First-principles data

| compound | space group | case | functional | result |
|---|---|---|---|---|
| YRhAu2(1 0 0) surface | I4/mmm | 6.0 Å slab | mTASK | density of states N(E) averaged over approximately E_F ± 0.2 eV 0.605 states/eV per atom |
| ZrNi2Sn | P63/mmc | - | DFT (PBEsol) | density of states N(E) averaged over approximately E_F ± 0.2 eV 0.680 states/eV per atom; isotropic shear modulus μ (Hill approximation) 71.50 GPa; E_Hill 187.0 GPa; elastic stiffness constant C11 268.7 GPa; elastic stiffness constant C12 134.4 GPa; elastic stiffness constant C13 103.4 GPa |